Simulation summary

transition-state theory on rev-vdW-DF2//r²SCAN+rVV10 (no better than guessing on published processes) gives the initial uptake of bis(ethylcyclopentadienyl)ruthenium after the inhibitor benzotriazole (100 Pa; a full layer wherever it stays) on bare Cu(111) versus methylated amorphous SiO2 (a model of SiOCH), with 2.8 Si-CH3 and 1.4 OH per nm² (10 Pa precursor partial pressure) (remark: this method missed its lab check on sticking probabilities; first steps on ideal surfaces, not a film's selectivity; one patch of a glass that a learned potential made; the slab may have a lower form; this approach missed its lab check on selectivity; uptake on Cu(111) is rough; uptake on SiOCH may be too high) a log10[uptake rate on Cu(111) / uptake rate on SiOCH] at 250 °C of -23.2 and a log10[uptake rate on Cu(111) / uptake rate on SiOCH] at 350 °C of -20.0.
r²SCAN predicts that As on N's site in wurtzite AlN in P63mc (charge 0) has an average partial charge from Bader analysis of 3 aluminum atoms 2.2 Å away from the defect center of 2.34 e, a Bader charge of one Al atom 2.3 Å from the defect center of 2.36 e, a Bader charge of one Al atom 3.1 Å from the defect center of 2.40 e, an average partial charge from Bader analysis of 10 nitrogen atoms 3.2 Å away from the defect center of -2.40 e and a Bader charge of one N atom 4.9 Å from the defect center of -2.41 e.